ordered InSbS0.5Te2.5, isolated sheet, with the lattice vectors of Bi2Sb2STe5
functional: optB88-vdW
remark: doubtful
ionization potential (IP): 5.82 eV

MnCrCs2F10 [Pmc21, no. 26]
functional: PBE+U
largest local spin magnetic moment μ_spin: 2.950 μB